First-principles data

Task: estimate the r2SCAN meta-GGA result for Ba$_{3}$AgBi$_{4}$O$_{12}$ (Im$\bar{3}$).
Answer: ΔE$_{f}$ -1.6 eV atom⁻¹

Q: What does r2SCAN meta-GGA give for FeNi$_{2}$Zn (P4/mmm)?
A: The theoretical density is 8.68 g cm⁻³, the decomposition energy (negative if stable) is 27 meV/atom, the cohesion energy is 4.00 eV atom⁻¹ and the N(E$_{F}$) is 0.50 per eV per atom.